First-principles data

With DFT-r2SCAN, we obtain for Y3ZrO [Pm-3m] a color coordinate L* of 76, a CIELAB a* of 4, a CIELAB b* of 2 and a chroma C* of 5.

With DFT-r2SCAN, we obtain for BaRhZnGa [R3m] a zz component of the Ba electric-field-gradient tensor in its principal axis system of -16.2 ×10²¹ V/m², a barium electric field gradient (EFG) asymmetry parameter of 0.00, a magnitude of the Ba quadrupole coupling constant of 92.4 MHz, a max. NQR freq. (Ba) of 46.2 MHz, a zz component of the Rh electric-field-gradient tensor in its principal axis system of 9.14 ×10²¹ V/m² and a rhodium electric field gradient (EFG) asymmetry parameter of 0.00.